| Formula | Case | Theory | Shortest Ru–H bond length [angstrom] | Longest Ru-H bond distance [angstrom] | Smallest bonded Ru–Ru distance [angstrom] | Longest Ru–Ru bond length [angstrom] |
|---|---|---|---|---|---|---|
| Ru(0001) with one fcc-bound H atom per top-layer Ru atom | surface Ru atom (bonded to 4 H and 9 Ru; 0.1 Å above the adsorbate-free surface's top heavy atom) beside adsorbed atomic H, areal coverage of 0.99 per square nanometer | r2SCAN+rVV10 | 1.59 | 1.80 | 2.72 | 2.74 |